Compound & Symmetry & Case & Functional & Lowest ω$_{opt}$(Γ) (< 0 if imaginary) [cm⁻¹] \\
\hline
TaMoVCrC$_{2}$ & P4mm & under uniaxial strain of +1% in the [110] direction & DFT-r2SCAN & 143.1 \\